Computed values

## GaP with 1×10¹³ cm⁻³ Mg at +0.6% strain
VASP (r2SCAN) results
E_B: 44.4 meV
RMS radius: 2.50 nm

## Si:Ga ([Ga] = 3×10¹³ cm⁻³, strain ε = +0.6%)
VASP (PBEsol) results
E_B: 39.0 meV
RMS radius: 2.70 nm

## +0.52%-strained GaAs with germanium doping of 2×10¹³ cm⁻³
effective-mass theory with HSE06 parameters and dopant level results
E_B: 26.6 meV
RMS radius: 3.59 nm